First-principles data

1. fluorite-type barium bromide: G₀W₀@r2SCAN, before the exciton theoretical G₀W₀ quasiparticle gap (excitonic effects neglected) 7.04 eV
2. hexagonal BeTe (beryllium telluride) (space group #186): G₀W₀@r2SCAN, before the exciton theoretical G₀W₀ quasiparticle gap (excitonic effects neglected) 3.41 eV
3. orthorhombic CaSi2B2O8 (space group #62): G₀W₀@r2SCAN, before the exciton theoretical G₀W₀ quasiparticle gap (excitonic effects neglected) 9.17 eV
4. cubic KCl3 (potassium trichloride) (space group #205): G₀W₀@r2SCAN, before the exciton theoretical G₀W₀ quasiparticle gap (excitonic effects neglected) 5.77 eV
5. trigonal MgSnI4 (space group #164): G₀W₀@r2SCAN, before the exciton theoretical G₀W₀ quasiparticle gap (excitonic effects neglected) 3.14 eV
6. monoclinic LaYAl2O6 (space group #11): G₀W₀@r2SCAN, before the exciton theoretical G₀W₀ quasiparticle gap (excitonic effects neglected) 6.96 eV
7. rhombohedral LiCd7PdRh15O32 (space group #160): G₀W₀@r2SCAN, before the exciton theoretical G₀W₀ quasiparticle gap (excitonic effects neglected) 1.05 eV
8. Cs3TlV2O6F2 (space group P-3m1): G₀W₀@r2SCAN, before the exciton theoretical G₀W₀ quasiparticle gap (excitonic effects neglected) 6.17 eV